Calculations on BaCsI3 (Pnma) (ε_[001] = -2.25%, uniaxial) with DFT-r2SCAN yield a longest distance from Ba to its first shell of neighbours of 3.729 Å and a mean transverse strain of 0.674 %. With DFT-PBE, we obtain for Ba2CaHf3O9 (Amm2) (ε_[100] = -2.4%, uniaxial) a longest distance from Ba to its first shell of neighbours of 3.639 Å and a mean transverse strain of 0.566 %. Calculations on orthorhombic dibarium silicate (+0.75% (010) biaxial strain) with DFT-PBEsol yield a longest distance from Ba to its first shell of neighbours of 2.867 Å and a strain normal to the (010) plane of -0.582 %. With DFT-r2SCAN, we obtain for Ba2O9SrTi3 (Pm) (remark: doubtful) a longest distance from Ba to its first shell of neighbours of 2.935 Å. Calculations on BaSrTi2O6 (BST 50/50) (Amm2) (ε_[100] = +1%, uniaxial) with DFT-PBEsol yield a longest distance from Ba to its first shell of neighbours of 2.874 Å. Calculations on BaSr2Ti3O9 (Cmmm) (+1% biaxial strain in the (001) plane) with DFT-PBEsol yield a longest distance from Ba to its first shell of neighbours of 2.853 Å and a strain normal to the (001) plane of -0.610 %. Calculations on B2BaS4 (Cc) (+1.2% (100) biaxial strain) with DFT-PBEsol yield a longest distance from Ba to its first shell of neighbours of 3.430 Å and a strain normal to the (100) plane of -1.272 %. With DFT-PBEsol, we obtain for Ba5P4 (Pnma) a longest distance from Ba to its first shell of neighbours of 3.996 Å. With DFT-PBE, we obtain for brownmillerite barium indium oxide (ε_[001] = +1%, uniaxial) a longest distance from Ba to its first shell of neighbours of 2.905 Å and a mean transverse strain of -0.273 %. With DFT-r2SCAN, we obtain for BaO6PbZr2 (Pmm2) (+3% (001) biaxial strain) a longest distance from Ba to its first shell of neighbours of 3.126 Å and a strain normal to the (001) plane of -1.876 %. Calculations on Ba2LaNbO6 (C2/m) (+1% (001) biaxial strain) with DFT-PBEsol yield a longest distance from Ba to its first shell of neighbours of 2.831 Å and a strain normal to the (001) plane of -1.006 %. Calculations on Ba4ClFP2 (C2/m) (+0.5% (010) biaxial strain) with DFT-PBEsol yield a longest distance from Ba to its first shell of neighbours of 3.278 Å and a strain normal to the (010) plane of -0.333 %. With DFT-PBE, we obtain for Ba2I2S (Ibam) (ε_[010] = -1.5%, uniaxial) a longest distance from Ba to its first shell of neighbours of 2.994 Å and a mean transverse strain of 0.668 %. With DFT-PBEsol, we obtain for BaSi (Cmcm) a longest distance from Ba to its first shell of neighbours of 4.144 Å. Calculations on Ba3Cd2Sb4 (C2/m) (+1% uniaxial strain along [010]) with DFT-PBE yield a longest distance from Ba to its first shell of neighbours of 3.828 Å and a mean transverse strain of -0.346 %. With DFT-PBEsol, we obtain for Ba4O10Ti3 (Cmce) (ε_[010] = -1.5%, uniaxial) a longest distance from Ba to its first shell of neighbours of 2.850 Å and a mean transverse strain of 0.298 %. Calculations on Ba2O6TiZr (Pmm2) (ε_[001] = -0.75%, uniaxial) with DFT-r2SCAN yield a longest distance from Ba to its first shell of neighbours of 2.992 Å and a mean transverse strain of 0.160 %. Calculations on BaO6SrTiZr (Pmm2) with DFT-PBE yield a longest distance from Ba to its first shell of neighbours of 3.033 Å. With DFT-r2SCAN, we obtain for BaZnF4 (barium zinc fluoride) (Cmc21) (ε_[100] = +0.5%, uniaxial) a longest distance from Ba to its first shell of neighbours of 2.997 Å and a mean transverse strain of -0.246 %. Calculations on BaNi2As2 (C2/m) (+1.2% biaxial strain in the (001) plane) with DFT-PBEsol yield a longest distance from Ba to its first shell of neighbours of 4.162 Å and a strain normal to the (001) plane of -1.053 %. Calculations on Ba3Al2Si2 (Immm) (-1.5% biaxial strain in the (100) plane) with DFT-r2SCAN yield a longest distance from Ba to its first shell of neighbours of 3.646 Å and a strain normal to the (100) plane of 0.543 %. With DFT-PBE, we obtain for BaCoOS (Cmcm) a longest distance from Ba to its first shell of neighbours of 3.306 Å. Calculations on Ba3O8SrZr2 (Amm2) (ε_[001] = +3%, uniaxial) with DFT-r2SCAN yield a longest distance from Ba to its first shell of neighbours of 2.939 Å and a mean transverse strain of -0.662 %. With DFT-r2SCAN, we obtain for BaSrTiPbO6 (Pmm2) (+2.4% biaxial strain in the (001) plane) a longest distance from Ba to its first shell of neighbours of 3.063 Å and a strain normal to the (001) plane of -2.039 %. With DFT-PBEsol, we obtain for BaBi2CaGa2 (P2/m) (ε_[100] = +2.4%, uniaxial) a longest distance from Ba to its first shell of neighbours of 3.726 Å and a mean transverse strain of -0.454 %. With DFT-PBEsol, we obtain for Ba2CaNb3O9 (Cmmm) (ε_[100] = -2%, uniaxial) a longest distance from Ba to its first shell of neighbours of 2.954 Å and a mean transverse strain of 0.649 %. Calculations on BaO6BrCl (Cc) (+0.8% biaxial strain in the (010) plane) with DFT-PBEsol yield a longest distance from Ba to its first shell of neighbours of 2.989 Å and a strain normal to the (010) plane of -1.224 %. With DFT-r2SCAN, we obtain for BaCoF4 (Cmc21) (-0.5% (001) biaxial strain) a longest distance from Ba to its first shell of neighbours of 2.826 Å and a strain normal to the (001) plane of 0.616 %. Calculations on BaHf2O6Sr (Pmm2) with DFT-PBE yield a longest distance from Ba to its first shell of neighbours of 2.984 Å. With DFT-PBEsol, we obtain for BaH2 (Pnma) (-1.2% uniaxial strain along [100]) a longest distance from Ba to its first shell of neighbours of 2.933 Å and a mean transverse strain of 0.269 %. Calculations on BaCaHf2O6 (Pmm2) with DFT-PBEsol yield a longest distance from Ba to its first shell of neighbours of 3.025 Å. Calculations on orthorhombic barium metatitanate (-3% (001) biaxial strain) with DFT-PBE yield a longest distance from Ba to its first shell of neighbours of 3.123 Å and a strain normal to the (001) plane of 1.855 %.